DFT results

With PBEsol, we obtain for the (11-20) surface of Cs2NaFeH6 (space group P-3m1) (9.2 Å film) an ionization energy of 2.37 eV.
With HSE06, we obtain for Al$_{2}$GaB$_{2}$N$_{5}$(010) surface (space group Imm2) (7.1 Å thick film) an ionization energy of 4.68 eV.
Calculations on Bi$_{2}$SrO$_{6}$(10$\bar{1}$1) surface (space group P6$_{3}$/mcm) (6.6 Å thick film) with HISS yield an ionization energy of 8.66 eV.
With HSE06+D3, we obtain for an isolated sheet of Ga$_{2}$S$_{3}$ (space group Cmc2$_{1}$) (2 layers thick) an ionization energy of 7.29 eV.